[hybrid DFT (HSE06)] hexagonal AlAs4Ca3Na3 [P63mc, #186], Se substituting for As (Se_As) (4-fold site), 1-in-16 replacement: theoretical widest gap near the Fermi level = 1.489 eV, theoretical gap between filled and empty levels = 0.000 eV
[DFT-PBEsol] SrNi3 [R-3m]: formation energy = 0.00 eV/atom
[DFT (r2SCAN)] cubic AlSb [Pa-3, #205]: lattice constant a = 7.566 Å
[DFT (r2SCAN)] orthorhombic AuCu5(100) [Cmmm, #65], 7.3 Å thick: surface energy = 1.61 J/m2
[LDA+SOC] orthorhombic C2MoU(001) [Pnma, #62], 5.5 Å thick: theoretical band gap = 0.00 eV
[DFT-PBEsol] tetragonal AgLa8Rh5 [I-4, #82], Cu substituting for Rh (Cu_Rh) (site 2 of 2), 1-in-10 replacement: density of states within about 0.4 eV of the Fermi level = 0.738 states/eV per atom
[hybrid DFT (HSE06)] tetragonal La4Se5Y [I4/mmm, #139], Te substituting for Se (Te_Se) (next to 6 La), 1-in-25 replacement: density of states within about 0.4 eV of the Fermi level = 0.435 states/eV per atom
[HSE12] MgSnZn2O4 [Cm], (010) surface, 5.0 Å film (remark: doubtful: it includes the strain energy of another functional's geometry): surface energy = 0.51 J/m2
[OFR2] trigonal MoN [P31c, #159]: density of states within about 0.4 eV of the Fermi level = 0.385 states/eV per atom
[r2SCAN+rVV10] tetragonal GaPtSi [P4/nmm, #129]: density of states within about 0.2 eV of the Fermi level = 0.349 states/eV per atom
[hybrid DFT (HSE06)] chalcopyrite Sb2SiZn: theoretical smallest direct gap = 1.316 eV, hole mass (harmonic mean over directions) = 0.150 m_e
[DFT (r2SCAN)] orthorhombic BiIn3Te4 [Pmmn, #59], Mg substituting for In (Mg_In) (site 2 of 2), 1-in-12 replacement: substitution energy = -1.12 eV
[revTPSS] WCr4Ga [F-43m], Sb substituting for Cr, 1 in 16: density of states within about 0.4 eV of the Fermi level = 0.680 states/eV per atom
[DFT (r2SCAN)] monoclinic MoO4Tl2 [C2, #5], Pb substituting for Tl (Pb_Tl) (6-fold site), 1-in-8 replacement: lattice constant a = 10.33 Å, lattice constant b = 6.500 Å, lattice constant c = 8.011 Å, mean distance from the doped site to its 6 nearest neighbours = 2.711 Å, change in volume per atom = -1.508 %
[DFT (LDA)] SnGeSi14 [I-4m2], neutral Si vacancy (next to 1 Ge and 3 Si), 32-atom cell, from the pure elements (remark: doubtful: it includes the strain energy of another functional's geometry): formation energy = 3.33 eV
[hybrid DFT (HSE06)] rhombohedral Pd3S2(10-11) [R32, #155], 8.7 Å thick: density of states within about 0.2 eV of the Fermi level = 0.353 states/eV per atom
[mBEEF] monoclinic Al5AsN4 [Cm, #8], neutral N vacancy (V_N) (site 1 of 2), supercell of 30 atoms: density of states within about 0.4 eV of the Fermi level = 0.084 states/eV per atom
[r2SCAN+D3(BJ)-ATM] stannite Cu2ZnGeS4 [I-42m]: theoretical widest gap near the Fermi level = 0.827 eV, theoretical gap between filled and empty levels = 0.827 eV [lab value: band gap 2.25 eV (stannite, 300 K, direct)]
[hybrid DFT (HSE06)] CsCaBr3 [Cmcm]: theoretical widest gap near the Fermi level = 5.561 eV, theoretical gap between filled and empty levels = 5.561 eV
[PBEsol+D3(BJ)] rhombohedral ordered InP0.75As0.25(11-20) [R3m, #160], 8.4 Å thick: ionization potential = 5.12 eV
[rVV10] NiCuS4 [C2/c]: bulk modulus = 39 GPa
[DFT-PBEsol] Sn2AsTe [R3m], (11-20) surface, 6.1 Å film: density of states within about 0.2 eV of the Fermi level = 0.353 states/eV per atom
[DFT-PBEsol] monoclinic ordered LiMg1.5Cd0.5ScTe4 [C2, #5]: volume = 33.1 Å³/atom
[hybrid DFT (HSE06)] CaLaRh2Sn4 [P-1]: formation energy = -0.84 eV/atom